Calculated properties

HfO2 + 3.12 at.% Mn (cation basis), orthorhombic Pbca, antipolar, with 1.56% of O sites empty to balance the dopant charge, fully relaxed, single Hf31MnO63 SQS by r2SCAN+rVV10 -> average effective coordination number of Mn 5.9, mean Mn bond length 2.182 Å, average effective coordination number of Hf 6.8, mean Hf bond length 2.130 Å, average effective coordination number of O 3.4, mean O bond length 2.130 Å
Hf0.5Zr0.5O2 + 3.12 at.% Mn (cation basis), orthorhombic Pbca, antipolar, with 1.56% of O sites empty to balance the dopant charge, fully relaxed, single Zr16Hf15MnO63 SQS by r2SCAN+rVV10 -> average effective coordination number of Mn 5.9, mean Mn bond length 2.183 Å, average effective coordination number of Hf 6.7, mean Hf bond length 2.127 Å, average effective coordination number of Zr 6.8, mean Zr bond length 2.148 Å
monoclinic (P21/c) ZrO2 with Mn on 6.25% of the cation sites and compensating vacancies on 3.12% of the O sites, stress-free, one quasi-random Zr30Mn2O62 cell by r2SCAN+rVV10 -> average effective coordination number of Mn 5.6, mean Mn bond length 2.163 Å, average effective coordination number of Zr 6.6, mean Zr bond length 2.135 Å, average effective coordination number of O 3.4, mean O bond length 2.138 Å